Calculated properties

- tin silicide SnSi11 in Cm, No. 8, under biaxial strain of -1.5% in the (001) plane: DFT (PBEsol) energy relative to the unstrained structure 4.950 meV/atom, average in-plane stress (tensile positive) -2.501 GPa
- Si2GeSn in Pmm2, +1.5% shear strain between [100] and [001]: DFT (PBEsol) energy relative to the unstrained structure 0.890 meV/atom, shear stress 0.797 GPa
- Al2GaP2As in P3m1, No. 156, under biaxial strain of +1.5% in the (10-10) plane: PET-OMAD-S (machine-learned potential) energy relative to the unstrained structure 4.291 meV/atom, average in-plane stress (tensile positive) 2.155 GPa
- W2TeO9 in Cmmm, No. 65, under +1.5% shear between [100] and [001]: PET-OMat-S (machine-learned potential) energy relative to the unstrained structure 0.648 meV/atom, shear stress 0.898 GPa